According to r2SCAN+D3(BJ), Sb2Se2ICl [No. 12] has a formation energy from the elements of -0.5 eV per atom.
At the HSE06 hybrid DFT level, YCuAs [No. 194] (remark: doubtful: it includes the strain energy of another functional's geometry) shows a formation energy from the elements of -1.0 eV per atom.
At the DFT (PBEsol) level, AgCuHgGeS4 [No. 82] shows a formation energy from the elements of -0.3 eV per atom.
According to PET-OMAD-S (machine-learned potential), NaInS2 [No. 166] has a formation energy from the elements of -0.9 eV per atom.
According to HSE06 hybrid DFT, zinc indium selenide (ZnIn2Se4) [No. 227] has a formation energy from the elements of -0.7 eV per atom.
Measurements on Y2S3 (P21/m) find a formation enthalpy of -1180 kJ/mol (298 K). At the PET-OMat-S (machine-learned potential) level, yttrium sesquisulfide (Y2S3) [No. 12] shows a formation energy from the elements of -2.1 eV per atom.
According to DFT (PBEsol), SrMg2Pd [No. 160] has a formation energy from the elements of -0.3 eV per atom.
At the r2SCAN meta-GGA level, Pt2NiAl [P4/mmm] shows a formation energy from the elements of -0.7 eV per atom.
At the vdW-DF2 level, Cs3Rb3Cl2Br4 [C2] shows a formation energy from the elements of -2.1 eV per atom.
According to BLYP, HfPd4Au [No. 216] has a formation energy from the elements of -0.4 eV per atom.
According to rVV10, CoNi3Cu2Sn2 [No. 69] (remark: doubtful: it includes the strain energy of another functional's geometry) has a formation energy from the elements of 0.0 eV per atom.
At the WC level, Sr2Lu2Cu2SeS5 [Cm] (remark: doubtful: it includes the strain energy of another functional's geometry) shows a formation energy from the elements of -1.8 eV per atom.
In the lab, Fe2P (P-62m) shows a formation enthalpy of -160.3 kJ/mol (298 K, relative to white phosphorus). At the HSE06 hybrid DFT level, diiron phosphide (Fe2P) [No. 140] (remark: doubtful) shows a formation energy from the elements of -0.1 eV per atom.
According to AM05, MnCoNi10 [No. 12] (remark: doubtful: it includes the strain energy of another functional's geometry) has a formation energy from the elements of 0.0 eV per atom.
At the OFR2 level, SrPtAs [No. 187] (remark: doubtful: it includes the strain energy of another functional's geometry) shows a formation energy from the elements of -1.1 eV per atom.
According to DFT (PBEsol), La3Sb2S [P-3m1] has a formation energy from the elements of -1.6 eV per atom.
According to HSE06 hybrid DFT, Al3NP2 [P63mc] has a formation energy from the elements of -0.7 eV per atom.
At the DFT (PBEsol) level, InCdBiCl6 [No. 149] shows a formation energy from the elements of -1.0 eV per atom.
According to HSE06 hybrid DFT, HfNiAl5 [No. 123] (remark: doubtful: it includes the strain energy of another functional's geometry) has a formation energy from the elements of -0.5 eV per atom.
According to TM, CsMg2GaSe4 [I-42m] has a formation energy from the elements of -1.0 eV per atom.
At the HSE06 hybrid DFT level, Ni7Zn [Fm-3m] shows a formation energy from the elements of -0.1 eV per atom.
When CdGeP2 (I-42d) is measured, the formation enthalpy is -97.2 kJ/mol. At the PET-MAD-S 1.6 (machine-learned potential) level, chalcopyrite cadmium germanium diphosphide shows a formation energy from the elements of -0.2 eV per atom.
According to TPSS, ZrIn2Ga [No. 139] has a formation energy from the elements of -0.4 eV per atom.
At the PET-MAD-S 1.6 (machine-learned potential) level, half-Heusler NbRuSb [No. 216] shows a formation energy from the elements of -0.5 eV per atom.